Computed values

Task: estimate the DFT (r2SCAN) result for CdRhNiTl (#216).
Answer: cell volume per atom 16.2 Å^3/atom

Q: What does DFT-LDA give for Cs$_{2}$Cd$_{2}$SSe$_{2}$ (#12) (+2% biaxial strain in the (100) plane)?
A: The minimum optical phonon frequency ω$_{min}$ at the Γ point (imaginary modes negative) is 19.99 1/cm.